Crystal  Case  Method  Remark  Result
α-cristobalite SiO2(101) surface with a single-silanol density of 4.9 nm⁻²  reaction O-Cu(dmap)* + H2 → O-CuH* + Hdmap (co-reactant's ligand exchange; following O-H* + Cu(dmap)2 → O-Cu(dmap)* + Hdmap; the grafted Cu is bonded to one O and one OH of the surface; dmap = 1-dimethylamino-2-propoxo), 1.63 nm² cell  rev-vdW-DF2//r2SCAN+rVV10  r2SCAN+rVV10 missed its lab check on barriers; the reference surface relaxed to a lower form  activation barrier from the adsorbed state 1.14 eV; apparent activation energy (TS relative to the separated reactants) 1.09 eV; backward barrier from the adsorbed products 0.74 eV; overall activation energy, largest rise from any state to a later one, with desorption included 1.86 eV
ZnSnO3 in non-crystalline form  reaction Sn-O + HF → Sn-F + H-O of one molecule with one Sn-O bond, at the bond with the lowest transition state found  rev-vdW-DF2 on r2SCAN+rVV10 geometries  barely checked against measurements; a learned potential made the glass; probably about 0.2 eV too low, to judge by coupled cluster on molecules; the search is unsure in glasses with a metal; the molecule may have easier ways to react; the attacked bond doesn't fully break  Ea (from the molecule's lowest state next to the bond) 0.26 eV
HfO2(-111) (monoclinic, fluorinated surface, 18.3 F/nm²)  ligand transfer F* + SiF2Cl2 → Cl* + SiF3Cl, which hands Cl to a top Hf atom (originally bonded to 5 F and 3 O), 1.31 nm² cell  rev-vdW-DF2//r2SCAN+rVV10  r2SCAN+rVV10 missed its lab check on barriers; the barrier may be largely the molecule's release from another site; the starting site has a lower form; the surface is metastable, as it has a lower form  intrinsic activation energy (relative to the adsorbed reactant) 1.05 eV; energy of the transition state relative to the isolated reactants 0.70 eV; backward barrier from the adsorbed product state 0.56 eV
clean Si(111)-2×2 adatom surface  reaction Sb(CH3)3(g) → Sb(CH3)2* + CH3* (dissociative adsorption; Sb(CH3)2 goes to the Si rest atom and CH3 to the Si adatom) at an adatom and the nearest rest atom (bare Si and bare Si), 1.54 nm² cell  HSE06-D3(BJ)//r2SCAN+rVV10  r2SCAN+rVV10 missed its lab check on barriers; a spin crossing wasn't calculated; the path was followed in a higher electronic state; the surface has already gained unpaired spins  activation barrier from the adsorbed state 1.18 eV
MgF2(110)  ligand transfer F* + AlCl(CH3)2 → CH3* + AlFCl(CH3), which hands CH3 to a top Mg atom (originally bonded to 5 F; already with 1 CH3 in place of as many F), 1.58 nm² cell  RPBE//r2SCAN+rVV10  r2SCAN+rVV10 missed its lab check on barriers; no saddle was found; the ligand ends on another atom  intrinsic activation energy (relative to the adsorbed reactant) 1.98 eV
OH-covered a-Ta2O5 with 4.7 OH nm⁻²  reaction O-H* + O-AlMeCl* → (O)2AlCl* + CH4 (later ligand exchange; following O-H* + AlMe2Cl → O-AlMeCl* + CH4; the grafted Al is bonded to one O and two OH of the surface), 1.27 nm² cell  RPBE//r2SCAN+rVV10  r2SCAN+rVV10 missed its lab check on barriers; one patch of a glass that a learned potential made  activation energy 0.96 eV; backward barrier from the adsorbed products 1.49 eV
otherwise clean InP(111)A (2×2)  reaction H* + H* → H2(g) (recombinative desorption) at two bonded surface atoms (In-H and P-H), 1.80 nm² cell  HSE06-D3(BJ)//r2SCAN+rVV10  r2SCAN+rVV10 missed its lab check on barriers; a higher saddle may lie on the way  activation energy 1.67 eV; backward barrier from the adsorbed products 1.55 eV
bare In0.5Ga0.5As(110) slab  etch step COF2(g) → COF (on 1 As) + F (on 1 In) (COF2 breaking its C-F bond), 1.46 nm² cell  RPBE//r2SCAN+rVV10  not checked against measurements; the alloy is an ordered stand-in; the path starts from an adduct; the saddle covers only a later part of the step  energy barrier from the adsorbed reactants to the transition state 0.03 eV; E(TS) − E(separated reactants) 0.25 eV; overall energy barrier (largest rise from any state to a later one) 0.25 eV
clean wurtzite ZnO(10-10) surface  reaction ZrCp(NMe2)3 → Zr(C5H5)(NMe2)2* + NMe2* (dissociative adsorption), 1.34 nm² cell  r2SCAN+rVV10  this method missed its lab check on barriers; a higher saddle may lie on the way; a lower path may exist; crowded by its periodic images; the saddle covers only a later part of the step  activation barrier from the adsorbed state 0.71 eV; apparent activation energy (TS relative to the separated reactants) -2.44 eV
amorphous SiO2 network averaging 1/6 OH group per Si atom (model stoichiometry Si36O75H6)  reaction Si-OH + HBr → Si-Br + H2O of one molecule with one Si-OH bond, at the bond with the lowest transition state found  rev-vdW-DF2 on r2SCAN+rVV10 geometries  barely checked against measurements; the glass is a bond-switching model; probably about 0.2 eV too low, to judge by coupled cluster on molecules  Ea (from the molecule's lowest state next to the bond) 0.71 eV
clean bixbyite Y2O3(111)  ligand transfer O* + SO2Cl2 → O-SO2Cl* + Cl*, which hands Cl to a top Y atom (originally bonded to 5 O), 1.94 nm² cell  RPBE//r2SCAN+rVV10  not checked against measurements; a barrierless path may exist; a higher saddle may lie on the way; the saddle covers only a later part of the step  intrinsic activation energy (relative to the adsorbed reactant) 0.35 eV; energy of the transition state relative to the isolated reactants 0.48 eV; overall barrier (largest rise from any state to a later one) 0.48 eV
β-Si3N4(0001) with 6.0 NH2 and 6.0 NH per nm²  reaction N-H* + N-ZnEt* → (N)2Zn* + C2H6 (later ligand exchange; following N-H* + ZnEt2 → N-ZnEt* + C2H6; the grafted Zn is bonded to one N and one NH2 of the surface), 1.50 nm² cell  rev-vdW-DF2//r2SCAN+rVV10  r2SCAN+rVV10 missed its lab check on barriers; a lower path may exist; may be largely strain  activation energy 1.68 eV; backward activation energy from the adsorbed product complex 1.26 eV
clean GaAs(111)B-2×2  reaction PH2C(CH3)3(g) → PHC(CH3)3* + H* (dissociative adsorption) at two atoms of one trimer (bare As and bare As), 1.66 nm² cell  ωB97M-V//r2SCAN+rVV10  r2SCAN+rVV10 missed its lab check on barriers  activation barrier from the adsorbed state 2.88 eV; apparent activation energy (TS relative to the separated reactants) 2.36 eV; reverse activation barrier Ea(rev) 2.43 eV; overall energy barrier (largest rise from any state to a later one) 2.88 eV
ZrSiO4 in non-crystalline form  reaction Si-O + H2 → Si-H + H-O of one molecule with one Si-O bond, at one 1.65 Å bond picked as typical, with the attacked Si bonded to 4 O, and the leaving O to 1 Si and 2 Zr at angles of 98° and 139° to the bond  r2SCAN+rVV10  barely checked against measurements; a learned potential made the glass; probably about 0.2 eV too low, to judge by coupled cluster on molecules; the search is unsure in glasses with a metal; includes the molecule's move from another atom, where it may react more easily; the attacked bond doesn't fully break  Ea (from the molecule's lowest state next to the bond) 2.38 eV
otherwise Cl-terminated Ge(001)-(2×1)  reaction SnH4(g) → SnH3* + H* (dissociative adsorption) at the two atoms of one dimer (bare Ge and bare Ge), 2.56 nm² cell  RPBE//r2SCAN+rVV10  r2SCAN+rVV10 missed its lab check on barriers  activation barrier from the adsorbed state 0.30 eV; apparent activation energy (TS relative to the separated reactants) 0.01 eV; reverse activation barrier Ea(rev) 1.18 eV
H-covered InN(000-1)  reaction SiH4(g) + H* → SiH3* + H2(g) (exchange with a surface group; the molecule's H atom bonds to the surface group's H atom, and the rest of the molecule stays on the surface) at a surface N atom, H on three top atoms in four, 1.30 nm² cell  RPBE//r2SCAN+rVV10  not checked against measurements  activation barrier from the adsorbed state 0.67 eV; apparent activation energy (TS relative to the separated reactants) 0.91 eV; backward barrier from the adsorbed products 0.83 eV; overall activation energy, largest rise from any state to a later one, with desorption included 0.91 eV